DFT results

We ran DFT (r2SCAN) on CuMn2F6 [P2_1/c] and found that its largest local moment is 4.08 μ_B, its Js is 0.00 T and its FM stabilisation energy against the most favourable competing order is -2 meV per magnetic atom.
We ran r2SCAN+U on K2Co(SeO3)2 [C2/m] (remark: the magnetic order is undecided) and found that its largest local moment is 2.66 μ_B, its Js is 0.00 T and its FM stabilisation energy against the most favourable competing order is 0.0 meV per magnetic atom.
When PaAsTe [P4/nmm] is calculated with DFT (r2SCAN), the largest local moment is 0.78 μ_B, the Js is 0.00 T, the unsigned degree of spin polarisation at EF is 0.0 % and the FM stabilisation energy against the most favourable competing order is -5 meV per magnetic atom.
We ran DFT (r2SCAN) on URu3Si2 [P6/mmm] and found that its largest local moment is 2.20 μ_B, its Js is 0.23 T, its unsigned degree of spin polarisation at EF is 21 % and its FM stabilisation energy against the most favourable competing order is 21 meV per magnetic atom.
We ran DFT (r2SCAN) on LaCoSi [P4/nmm] and found that its largest local moment is 0.84 μ_B, its Js is 0.00 T, its unsigned degree of spin polarisation at EF is 0.0 % and its FM stabilisation energy against the most favourable competing order is -4 meV per magnetic atom.
We ran DFT-PBE on CuCrSe2 [R3m] and found that its largest local moment is 2.83 μ_B, its Js is 0.00 T and its FM stabilisation energy against the most favourable competing order is -1 meV per magnetic atom.
When Fe2TiCl6 [C2/m] is calculated with r2SCAN+U+rVV10 (remark: the magnetic order is undecided), the largest local moment is 3.59 μ_B and the Js is 0.00 T.
We ran DFT (r2SCAN) on K4Cu4Co3S8 [P1] and found that its largest local moment is 2.35 μ_B, its Js is 0.15 T, its unsigned degree of spin polarisation at EF is 21 % and its FM stabilisation energy against the most favourable competing order is -24 meV per magnetic atom.
When K2CuAuCl6 [P21] is calculated with r2SCAN+rVV10, the largest local moment is 0.53 μ_B and the Js is 0.00 T.
We ran r2SCAN+U+rVV10 on MnCO3·2H2O [C2/c] and found that its largest local moment is 4.27 μ_B, its Js is 0.00 T and its FM stabilisation energy against the most favourable competing order is -5 meV per magnetic atom.
We ran DFT (r2SCAN) on Ba2ZnIrO6 [Fm-3m] and found that its largest local moment is 1.12 μ_B, its Js is 0.00 T and its FM stabilisation energy against the most favourable competing order is -51 meV per magnetic atom.
We ran r2SCAN+U on Cr2VMoO8 [Immm] (remark: the magnetic order is undecided) and found that its largest local moment is 2.37 μ_B, its Js is 0.67 T and its FM stabilisation energy against the most favourable competing order is 0.5 meV per magnetic atom.